{"compound": "4H-carborundum", "space_group": "#186", "system": "Mg–As defect pair (Mg_Si–As_Si), 4H polytype, charge +1, Cs symmetry, local vibrational mode: the 3rd highest of 4, mostly of atoms other than the defect's Mg, in a phonon gap", "method": "DFT-r2SCAN", "remark": "its lab check passed, but had no case like this", "change in harmonic vibrational wavenumber when magnesium-26 replaces magnesium-24 in the defect center [cm⁻¹]": -1.1, "isotopic shift Δω in the harmonic approximation (¹³C relative to ¹²C at a site 2.10 Å from the Mg of the defect) [cm⁻¹]": -14.8}
{"compound": "elemental silicon (Si)", "system": "F–C defect pair (F_i–C_i), charge -1, Cs symmetry, local vibrational mode: the 3rd highest of 3 found about its light atoms, mainly a stretch of Si-F", "method": "DFT-r2SCAN", "remark": "further local modes may be missing", "harmonic frequency shift on substituting ³⁰Si for ²⁸Si at a neighboring site 1.66 Å from the defect F atom [cm⁻¹]": -8.4}
{"compound": "monoclinic hafnium dioxide", "system": "N–H defect pair (N_i–H_i), charge +2, C1 symmetry, local vibrational mode: the 3rd highest of 4, a bend or wag of H across its bond to N", "method": "DFT-r2SCAN", "remark": "the structure may be metastable in r2SCAN", "harmonic wavenumber shift Δν for ¹⁵N-for-¹⁴N substitution at the defect's nitrogen atom [cm⁻¹]": -2.8, "Δω_harm (¹⁶O → ¹⁸O at an O site 1.44 Å from the defect N) [cm⁻¹]": -3.3}
{"compound": "2H-molybdenum(IV) sulfide", "space_group": "#194", "system": "H–O defect pair (H_i–O_S), 2H polytype, at the measured lattice, charge +1, C3v symmetry, local vibrational mode: the 2nd highest of 3, a bend or wag of H across its bond to O, 2-fold degenerate", "method": "DFT-r2SCAN", "Δω_harm (H→D at the defect) [cm⁻¹]": -181.1, "harmonic H/D frequency ratio with the defect's H replaced by D": 1.299, "Δω_harm (¹⁶O → ¹⁸O at the defect O) [cm⁻¹]": -5.8}
{"compound": "beta-Ga2O3", "space_group": "C2/m", "system": "interstitial H next to interstitial O, charge +1, at a 3-fold site of O, C1 symmetry, local vibrational mode: the 2nd highest of 4, a bend or wag of H across its bond to O", "method": "DFT-r2SCAN", "Δω_harm (H→D at the defect) [cm⁻¹]": -354.7, "harmonic H/D frequency ratio with the defect's H replaced by D": 1.383}
{"compound": "α-quartz silicon dioxide", "system": "Hf–C defect pair (Hf_Si–C_O), charge +1, C1 symmetry, local vibrational mode: the only one, mainly a stretch of O-C", "method": "DFT-r2SCAN", "remark": "its lab check passed, but had no case like this", "Δω_harm (¹²C→¹³C at defect C) [cm⁻¹]": -28.8, "Δω_harm (¹⁶O → ¹⁸O at an O site 1.37 Å from the defect C) [cm⁻¹]": -21.4}
{"compound": "ordered Hf0.5Zr0.5O2", "space_group": "#7", "system": "H–Ta defect pair (H_i–Ta_Hf), polar orthorhombic phase, Hf and Zr in alternate (001) planes, charge 0, C1 symmetry, local vibrational mode: the highest of 3, mainly a stretch of Ta-H", "method": "DFT-r2SCAN", "Δω_harm (H→D at the defect) [cm⁻¹]": -513.0, "harmonic H/D frequency ratio with the defect's H replaced by D": 1.405}
{"compound": "monoclinic ZrO2", "space_group": "P21/c", "system": "interstitial N, charge +3, C1 symmetry, local vibrational mode: the highest of 3, mainly a stretch of O-N", "method": "DFT-r2SCAN", "remark": "its lab check passed, but had no case like this", "harmonic wavenumber shift Δν for ¹⁵N-for-¹⁴N substitution at the defect's nitrogen atom [cm⁻¹]": -24.4, "Δω_harm (¹⁶O → ¹⁸O at an O site 1.26 Å from the defect N) [cm⁻¹]": -24.9}